According to r²SCAN with a full core hole, an O atom (neighbours Ga at 1.85 Å (which has 4 O), In at 2.15 Å (6 O), In at 2.37 Å (4 O), In at 2.44 Å (4 O); 3.06 Å from the defect) at an O vacancy (charge 0; the missing O was bonded to 2 In and 1 Zn; nearest metals In at 1.7 Å, In at 2.0 Å, Zn at 2.6 Å, Ga at 3.4 Å and Ga at 3.7 Å) in InGaZnO₄ (amorphous) (remark: such values missed their lab check; a learned potential made the glass) has a shift of the onset of the O K-edge absorption (relative to the same atom without the defect) of -0.69 eV and a shift of the centroid of the O K-edge absorption (relative to the same atom without the defect) of 0.03 eV.